Simulation summary

Formula	Case	Functional	Remark	(+2/+1) charge transition level above the a-Hf₀.₅Zr₀.₅O₂ VBM [eV]
interstitial H atom in the vicinity of the a-Hf₀.₅Zr₀.₅O₂/a-SiO₂ interface	4.5 Å deep in the amorphous Hf₀.₅Zr₀.₅O₂ measured from interface #1, number of bonds: 1 to O for charge +2 e, 1 to Hf and 1 to Zr for charge -2 e	TASK	one site in one model; one charge is only metastable; the glass itself may hold the carrier; the same calculation in HSE06 missed its lab check	-0.44